DFT results

PBEsol predicts that a neutral V vacancy in MgVGe (P4/nmm) (24-atom cell, from the pure elements) has a formation energy E$_f$ of 2.0 eV.
PBEsol predicts that a neutral Fe vacancy (site 4 of 4) in MgTa3Fe8 (P3m1) (36-atom cell) (remark: doubtful: the cells may be in different spin or electronic states, so their differences needn't come from the stated change) has an electronic DOS in a window of about ±0.4 eV centered on the Fermi energy of 1.082 states/eV per atom, a degree of spin polarisation around E$_F$ of 0.55 %, a net μ$_{spin}$ per cell of 3.787 μB and a largest local magnetic moment (spin contribution) of 1.387 μB.
PET-OMat-S (machine-learned potential) gives tetragonal MnAuZn$_2$(100) surface (I$\bar{4}$m2) (4.0 Å thick film) an E$_{surf}$ of 1.1 J/m^2.
PBEsol predicts that Li2IrI3Br3 (P1) (remark: doubtful: it includes the strain energy of another functional's geometry) has a mixing enthalpy with respect to P$\bar{3}$1m Li$_2$IrBr$_6$ and P$\bar{3}$1m Li$_2$IrI$_6$ of -2.547 meV/atom.
LC-ωPBE gives C$_\text{B}^{×}$ in orthorhombic MgB$_2$C$_2$ (Pnnm) (supercell size: 60 atoms) (remark: doubtful) a calculated largest spacing between adjacent energy levels near the Fermi level of 4.404 eV and a net μ$_{spin}$ per cell of 1 μB.
PBEsol gives Pt$_\text{Cu}$ (site 2 of 2) in kesterite-type Cu$_2$ZnSnS$_4$ (substituted fraction x = 1/8) a calculated energy separation between the highest filled and lowest empty states of 0.000 eV.
PBEsol gives Cd$_\text{Zn}$ (site 1 of 2) in orthorhombic ZnTe (Pmmn) (substituted fraction x = 1/12) a substitution energy of 0.1 eV.
optPBE-vdW gives cubic V$_4$SbSe$_8$(001) surface (F$\bar{4}$3m) (10.2 Å thick film) an electron work function of 5.1 eV.
MGGAC gives C$_\text{Ga}^{×}$ in tetragonal YFe$_2$Ga$_2$C (P4/mmm) (supercell size: 24 atoms) (remark: doubtful: the cells may be in different spin or electronic states, so their differences needn't come from the stated change) an electronic DOS in a window of about ±0.4 eV centered on the Fermi energy of 0.405 states/eV per atom and a net μ$_{spin}$ per cell of 14.76 μB.
r2SCAN+D3(BJ) gives a sheet of monoclinic ZrPtSSe$_3$ (Cm) (1 monolayer) an electron effective mass of 0.41 m_e.
r2SCAN+SOC gives the (010) surface of Sr2PtZn (P21/m) (4.4 Å film) an electronic DOS in a window of about ±0.2 eV centered on the Fermi energy of 0.222 states/eV per atom.
r2SCAN predicts that tetragonal CuGaAl (P4/nmm) has a formation energy per atom of -0.2 eV atom⁻¹.
SOGGA gives Sb$_\text{Te}$ (site 4 of 4) in monoclinic ordered Hg$_{0.375}$Zn$_{0.625}$S$_{0.5}$Te$_{0.5}$ (Pm) (substituted fraction x = 1/8) a substitution energy of 1.3 eV.
LDA gives tetragonal NiAu$_4$Ag(110) surface (P4/mmm) (8.1 Å thick film) a calculated electronic band gap of 0.0 eV.
r2SCAN predicts that a neutral Ni vacancy in LaScNi2Sn2 (C2/m) (24-atom cell) has an average outward relaxation of the first-neighbor shell around the defect of 0.010 Å and a largest displacement magnitude among host-lattice atoms of 0.090 Å.
BEEF-vdW predicts that hexagonal Zr$_4$GeC$_2$As (P$\bar{6}$m2) (remark: doubtful: it includes the strain energy of another functional's geometry) has a formation energy per atom of -0.9 eV atom⁻¹.
HSE06 gives S$_\text{O}$ (next to 2 Ir) in pyrochlore iridate Y$_2$Ir$_2$O$_7$ (substituted fraction x = 1/28) an electronic DOS in a window of about ±0.4 eV centered on the Fermi energy of 0.320 states/eV per atom.
PET-OMAD-S+D3(BJ) (machine-learned potential) predicts that Va$_\text{Al}^{×}$ (next to 4 Sb) in triclinic Ga$_5$Al$_2$As$_2$Sb$_5$ (P1) (relative to the pure elements, supercell of 28 atoms) has a formation energy E$_f$ of 1.8 eV.
HSE06 gives monoclinic ScPb$_2$BiO$_6$(010) surface (P2$_1$/c) (5.8 Å thick film) a calculated minimum vertical band gap of 2.968 eV.
vdW-DF3-opt2 gives Pb$_\text{In}$ in tetragonal Au$_6$In (P4/mmm) (substituted fraction x = 1/4) (remark: doubtful: it includes the strain energy of another functional's geometry) a substitution energy of 0.7 eV.
vdW-DF-C09 predicts that Hf$_\text{Pt}$ in damiaoite (PtIn$_2$) (substituted fraction x = 1/8) has an electronic DOS in a window of about ±0.4 eV centered on the Fermi energy of 0.428 states/eV per atom.
PBEsol gives monoclinic TiTa$_5$W$_6$ (C2/m) an electronic DOS in a window of about ±0.4 eV centered on the Fermi energy of 0.878 states/eV per atom.
r2SCAN predicts that orthorhombic Mg$_2$Si(001) surface (Pnma) (8.0 Å thick film) has an E$_{surf}$ of 0.8 J/m^2.
r2SCAN predicts that a sheet of In6TeS2Se3 (Cm) (2 layers) (remark: doubtful) has an ionization potential (IP) of 5.7 eV.